Simulation summary

We ran r²SCAN+rVV10 on an isolated slab of 6 cation layers cleaved from bulk α-Ga2O3 (corundum, R-3c) along the (0001) plane (indexed on a 5.0 × 5.0 × 13.4 Å cell, bare) (remark: not checked against measurements) and found that its surface stress along the cell's 4.99 Å edge (positive if tensile) is -2.91 N/m, its surface stress perpendicular to the cell's 4.99 Å edge (positive if tensile) is -2.91 N/m and its magnitude of the shear surface stress along the cell's 4.99 Å edge is 0.01 N/m.